Crystal & Symmetry & experiment & Method & Result \\
\hline
BeIn$_2$O$_4$ & Pnma & - & Boltzmann equation in r2SCAN & wave-like tunneling fraction of the lattice thermal conductivity at room temperature from the Boltzmann transport equation with r2SCAN 3.11 %; κ$_L$,max/κ$_L$,min at room temperature (r2SCAN, BTE) 1.52; κ$_{lat}$ along the lowest-conductivity axis (T = 300 K, BTE, r²SCAN) 10.43 W m⁻¹ K⁻¹; mean relative phonon linewidth at room temperature (BTE, r2SCAN) 1.64 %; BTE-calculated mean phonon thermal conductivity κ$_{ph}$ at room temperature using the r²SCAN functional 12.73 W m⁻¹ K⁻¹ \\
GaP & - & thermal conductivity = 77 W/(m K) (zincblende, 298 K) & Boltzmann equation in r2SCAN & wave-like tunneling fraction of the lattice thermal conductivity at room temperature from the Boltzmann transport equation with r2SCAN 0.40 %; κ$_L$,max/κ$_L$,min at room temperature (r2SCAN, BTE) 1.00; κ$_{lat}$ along the lowest-conductivity axis (T = 300 K, BTE, r²SCAN) 101.94 W m⁻¹ K⁻¹; mean relative phonon linewidth at room temperature (BTE, r2SCAN) 0.59 %; BTE-calculated mean phonon thermal conductivity κ$_{ph}$ at room temperature using the r²SCAN functional 101.94 W m⁻¹ K⁻¹; average lattice thermal conductivity at room temperature for a grain size of 20 nm (r2SCAN) 8.08 W m⁻¹ K⁻¹ \\
La3Mg2TaO9 & P21/c & - & Boltzmann equation in r2SCAN & wave-like tunneling fraction of the lattice thermal conductivity at room temperature from the Boltzmann transport equation with r2SCAN 24.05 %; mean relative phonon linewidth at room temperature (BTE, r2SCAN) 2.71 %; BTE-calculated mean phonon thermal conductivity κ$_{ph}$ at room temperature using the r²SCAN functional 2.83 W m⁻¹ K⁻¹ \\
zinc-blende MgTe & - & - & Boltzmann equation in r2SCAN+rVV10 & wave-like tunneling fraction of the lattice thermal conductivity at room temperature from the Boltzmann transport equation with r2SCAN 1.00 %; κ$_L$,max/κ$_L$,min at room temperature (r2SCAN, BTE) 1.00; κ$_{lat}$ along the lowest-conductivity axis (T = 300 K, BTE, r²SCAN) 15.29 W m⁻¹ K⁻¹; mean relative phonon linewidth at room temperature (BTE, r2SCAN) 0.80 %; mean phonon thermal conductivity κ$_{ph}$ at room temperature calculated using r2SCAN with van der Waals corrections 15.29 W m⁻¹ K⁻¹ \\
BaSi2-type SrGe$_2$ & - & - & Boltzmann equation in r2SCAN & wave-like tunneling fraction of the lattice thermal conductivity at room temperature from the Boltzmann transport equation with r2SCAN 12.00 %; κ$_L$,max/κ$_L$,min at room temperature (r2SCAN, BTE) 1.25; smallest principal value of the lattice thermal conductivity tensor at room temperature calculated with the r²SCAN functional 0.99 W m⁻¹ K⁻¹; mean relative phonon linewidth at room temperature (BTE, r2SCAN) 2.30 %; BTE-calculated mean phonon thermal conductivity κ$_{ph}$ at room temperature using the r²SCAN functional 1.12 W m⁻¹ K⁻¹ \\
MgBe$_2$Te$_3$ & Cc & - & Boltzmann equation in r2SCAN+rVV10 & wave-like tunneling fraction of the lattice thermal conductivity at room temperature from the Boltzmann transport equation with r2SCAN 0.72 %; r2SCAN+rVV10 anisotropy ratio (max/min) of the lattice thermal conductivity at room temperature 1.09; minimum over directions of the lattice thermal conductivity (LTC) at room temperature using r²SCAN with a dispersion correction 14.66 W m⁻¹ K⁻¹; mean relative phonon linewidth at room temperature (dispersion-corrected r2SCAN) 0.5 %; BTE-calculated mean phonon thermal conductivity κ$_{ph}$ at room temperature using the r²SCAN functional 15.46 W m⁻¹ K⁻¹ \\
stannite Ag$_2$ZnSnS$_4$ & - & - & Boltzmann equation in r2SCAN & wave-like tunneling fraction of the lattice thermal conductivity at room temperature from the Boltzmann transport equation with r2SCAN 9.48 %; κ$_L$,max/κ$_L$,min at room temperature (r2SCAN, BTE) 1.87; κ$_{lat}$ along the lowest-conductivity axis (T = 300 K, BTE, r²SCAN) 0.84 W m⁻¹ K⁻¹; mean phonon Γ/ω (r2SCAN, 300 K) 4.0 %; BTE-calculated mean phonon thermal conductivity κ$_{ph}$ at room temperature using the r²SCAN functional 1.33 W m⁻¹ K⁻¹ \\
Mg(OH)F & Pnma & - & Boltzmann equation in r2SCAN+rVV10 & wave-like tunneling fraction of the lattice thermal conductivity at room temperature from the Boltzmann transport equation with r2SCAN 6.23 %; κ$_L$,max/κ$_L$,min at room temperature (r2SCAN, BTE) 2.14; κ$_{lat}$ along the lowest-conductivity axis (T = 300 K, BTE, r²SCAN) 7.26 W m⁻¹ K⁻¹; mean relative phonon linewidth at room temperature (BTE, r2SCAN) 5.92 %; BTE-calculated mean phonon thermal conductivity κ$_{ph}$ at room temperature using the r²SCAN functional 10.66 W m⁻¹ K⁻¹ \\
ZnBe$_2$Te$_3$ & Cc & - & Boltzmann equation in r2SCAN+rVV10 & wave-like tunneling fraction of the lattice thermal conductivity at room temperature from the Boltzmann transport equation with r2SCAN 0.55 %; r2SCAN+rVV10 anisotropy ratio (max/min) of the lattice thermal conductivity at room temperature 1.17; minimum over directions of the lattice thermal conductivity (LTC) at room temperature using r²SCAN with a dispersion correction 16.7 W m⁻¹ K⁻¹; mean relative phonon linewidth at room temperature (dispersion-corrected r2SCAN) 0.5 %; BTE-calculated mean phonon thermal conductivity κ$_{ph}$ at room temperature using the r²SCAN functional 18.23 W m⁻¹ K⁻¹ \\
CaMg$_2$N$_2$ & P-3m1 & - & Boltzmann equation in r2SCAN & wave-like tunneling fraction of the lattice thermal conductivity at room temperature from the Boltzmann transport equation with r2SCAN 2.06 %; κ$_L$,max/κ$_L$,min at room temperature (r2SCAN, BTE) 1.27; smallest principal value of the lattice thermal conductivity tensor at room temperature calculated with the r²SCAN functional 12.8 W m⁻¹ K⁻¹; mean relative phonon linewidth at room temperature (BTE, r2SCAN) 1.59 %; BTE-calculated mean phonon thermal conductivity κ$_{ph}$ at room temperature using the r²SCAN functional 15.13 W m⁻¹ K⁻¹ \\
Ge$_2$Te$_3$ & P-31m & - & Boltzmann equation in r2SCAN+rVV10 & wave-like tunneling fraction of the lattice thermal conductivity at room temperature from the Boltzmann transport equation with r2SCAN 6.17 %; mean relative phonon linewidth at room temperature (dispersion-corrected r2SCAN) 2.6 % \\
cubic RuTe$_2$ & - & - & Boltzmann equation in r2SCAN & wave-like tunneling fraction of the lattice thermal conductivity at room temperature from the Boltzmann transport equation with r2SCAN 2.00 %; κ$_L$,max/κ$_L$,min at room temperature (r2SCAN, BTE) 1.00; κ$_{lat}$ along the lowest-conductivity axis (T = 300 K, BTE, r²SCAN) 16.97 W m⁻¹ K⁻¹; mean relative phonon linewidth at room temperature (BTE, r2SCAN) 0.20 %; orientationally averaged κ$_{lat}$ at room temperature from r2SCAN 17.0 W m⁻¹ K⁻¹ \\
chalcopyrite LiAlTe$_2$ & - & - & Boltzmann equation in r2SCAN & wave-like tunneling fraction of the lattice thermal conductivity at room temperature from the Boltzmann transport equation with r2SCAN 1.32 %; κ$_L$,max/κ$_L$,min at room temperature (r2SCAN, BTE) 1.34; κ$_{lat}$ along the lowest-conductivity axis (T = 300 K, BTE, r²SCAN) 6.39 W m⁻¹ K⁻¹; mean relative phonon linewidth at room temperature (BTE, r2SCAN) 1.13 %; orientationally averaged κ$_{lat}$ at room temperature from r2SCAN 7.1 W m⁻¹ K⁻¹ \\
chalcopyrite ZnSiAs$_2$ & - & thermal conductivity = 0.14 W/(cm K) (300 K) & Boltzmann equation in r2SCAN & wave-like tunneling fraction of the lattice thermal conductivity at room temperature from the Boltzmann transport equation with r2SCAN 0.72 %; κ$_L$,max/κ$_L$,min at room temperature (r2SCAN, BTE) 1.08; κ$_{lat}$ along the lowest-conductivity axis (T = 300 K, BTE, r²SCAN) 20.96 W m⁻¹ K⁻¹; mean relative phonon linewidth at room temperature (BTE, r2SCAN) 0.46 %; BTE-calculated mean phonon thermal conductivity κ$_{ph}$ at room temperature using the r²SCAN functional 22.06 W m⁻¹ K⁻¹; average lattice thermal conductivity at room temperature for a grain size of 50 nm (r2SCAN) 5.8 W m⁻¹ K⁻¹ \\
orthorhombic Y$_2$TiO$_5$ & - & - & Boltzmann equation in r2SCAN & wave-like tunneling fraction of the lattice thermal conductivity at room temperature from the Boltzmann transport equation with r2SCAN 7.27 %; κ$_L$,max/κ$_L$,min at room temperature (r2SCAN, BTE) 1.69; κ$_{lat}$ along the lowest-conductivity axis (T = 300 K, BTE, r²SCAN) 6.30 W m⁻¹ K⁻¹; mean phonon Γ/ω (r2SCAN, 300 K) 2.0 %; BTE-calculated mean phonon thermal conductivity κ$_{ph}$ at room temperature using the r²SCAN functional 7.88 W m⁻¹ K⁻¹ \\
K$_2$Sb$_4$S$_7$ & C2/c & - & Boltzmann equation in r2SCAN+rVV10 & wave-like tunneling fraction of the lattice thermal conductivity at room temperature from the Boltzmann transport equation with r2SCAN 35.00 %; κ$_L$,max/κ$_L$,min at room temperature (r2SCAN, BTE) 1.69; κ$_{lat}$ along the lowest-conductivity axis (T = 300 K, BTE, r²SCAN) 0.54 W m⁻¹ K⁻¹; mean relative phonon linewidth at room temperature (BTE, r2SCAN) 4.88 %; BTE-calculated mean phonon thermal conductivity κ$_{ph}$ at room temperature using the r²SCAN functional 0.67 W m⁻¹ K⁻¹ \\
HgGa4Sb4Te & R3m & - & Boltzmann equation in r2SCAN & wave-like tunneling fraction of the lattice thermal conductivity at room temperature from the Boltzmann transport equation with r2SCAN 2.81 %; κ$_L$,max/κ$_L$,min at room temperature (r2SCAN, BTE) 3.99; κ$_{lat}$ along the lowest-conductivity axis (T = 300 K, BTE, r²SCAN) 1.14 W m⁻¹ K⁻¹; mean relative phonon linewidth at room temperature (BTE, r2SCAN) 2.20 %; BTE-calculated mean phonon thermal conductivity κ$_{ph}$ at room temperature using the r²SCAN functional 3.42 W m⁻¹ K⁻¹ \\
BiRhSe & P2$_1$3 & - & Boltzmann equation in r2SCAN & wave-like tunneling fraction of the lattice thermal conductivity at room temperature from the Boltzmann transport equation with r2SCAN 0.69 %; κ$_L$,max/κ$_L$,min at room temperature (r2SCAN, BTE) 1.00; κ$_{lat}$ along the lowest-conductivity axis (T = 300 K, BTE, r²SCAN) 10.44 W m⁻¹ K⁻¹; mean relative phonon linewidth at room temperature (BTE, r2SCAN) 0.35 %; BTE-calculated mean phonon thermal conductivity κ$_{ph}$ at room temperature using the r²SCAN functional 10.44 W m⁻¹ K⁻¹ \\
MgZn3O4 & Cm & - & Boltzmann equation in r2SCAN & wave-like tunneling fraction of the lattice thermal conductivity at room temperature from the Boltzmann transport equation with r2SCAN 1.00 %; κ$_L$,max/κ$_L$,min at room temperature (r2SCAN, BTE) 1.22; κ$_{lat}$ along the lowest-conductivity axis (T = 300 K, BTE, r²SCAN) 26.29 W m⁻¹ K⁻¹; mean relative phonon linewidth at room temperature (BTE, r2SCAN) 0.90 %; BTE-calculated mean phonon thermal conductivity κ$_{ph}$ at room temperature using the r²SCAN functional 28.29 W m⁻¹ K⁻¹ \\
Ga$_2$GeTe & I-42d & - & Boltzmann equation in r2SCAN+rVV10 & wave-like tunneling fraction of the lattice thermal conductivity at room temperature from the Boltzmann transport equation with r2SCAN 1.00 %; κ$_L$,max/κ$_L$,min at room temperature (r2SCAN, BTE) 1.16; κ$_{lat}$ along the lowest-conductivity axis (T = 300 K, BTE, r²SCAN) 9.56 W m⁻¹ K⁻¹; mean relative phonon linewidth at room temperature (BTE, r2SCAN) 0.90 %; BTE-calculated mean phonon thermal conductivity κ$_{ph}$ at room temperature using the r²SCAN functional 10.55 W m⁻¹ K⁻¹ \\
orthorhombic CaSnO$_3$ & - & thermal conductivity = 0.0302 W/(cm K), or 3.02 W/(m K) (ceramic, 317.9 K, sample density 5.08 g/cm3, water absorption 0.57%, longitudinal heat flow) & Boltzmann equation in r2SCAN & wave-like tunneling fraction of the lattice thermal conductivity at room temperature from the Boltzmann transport equation with r2SCAN 8.00 %; κ$_L$,max/κ$_L$,min at room temperature (r2SCAN, BTE) 1.07; κ$_{lat}$ along the lowest-conductivity axis (T = 300 K, BTE, r²SCAN) 6.58 W m⁻¹ K⁻¹; mean relative phonon linewidth at room temperature (BTE, r2SCAN) 2.00 %; orientationally averaged κ$_{lat}$ at room temperature from r2SCAN 6.9 W m⁻¹ K⁻¹ \\
Y$_2$Se$_3$ & Fddd & - & Boltzmann equation in r2SCAN+rVV10 & wave-like tunneling fraction of the lattice thermal conductivity at room temperature from the Boltzmann transport equation with r2SCAN 6.53 %; κ$_L$,max/κ$_L$,min at room temperature (r2SCAN, BTE) 1.08; κ$_{lat}$ along the lowest-conductivity axis (T = 300 K, BTE, r²SCAN) 3.43 W m⁻¹ K⁻¹; mean relative phonon linewidth at room temperature (BTE, r2SCAN) 0.94 %; BTE-calculated mean phonon thermal conductivity κ$_{ph}$ at room temperature using the r²SCAN functional 3.54 W m⁻¹ K⁻¹ \\
Ba$_3$Sn$_2$ & P4$_3$2$_1$2 & - & Boltzmann equation in r2SCAN & wave-like tunneling fraction of the lattice thermal conductivity at room temperature from the Boltzmann transport equation with r2SCAN 19.00 %; κ$_L$,max/κ$_L$,min at room temperature (r2SCAN, BTE) 1.02; κ$_{lat}$ along the lowest-conductivity axis (T = 300 K, BTE, r²SCAN) 0.71 W m⁻¹ K⁻¹; mean relative phonon linewidth at room temperature (BTE, r2SCAN) 2.10 %; orientationally averaged κ$_{lat}$ at room temperature from r2SCAN 0.70 W m⁻¹ K⁻¹ \\
CaFeTeO$_6$ & C2 & - & Boltzmann equation in r2SCAN & wave-like tunneling fraction of the lattice thermal conductivity at room temperature from the Boltzmann transport equation with r2SCAN 2.96 %; mean phonon Γ/ω (r2SCAN, 300 K) 1.5 % \\